Computed values

AM05 run on tetragonal intermetallic Zr₈Fe₃Ni in P422, tetragonal (remark: doubtful: it includes the strain energy of another functional's geometry) finished: energy of mixing from Zr2Ni and Zr2Fe in the I4/mcm structure = 6.758 meV/atom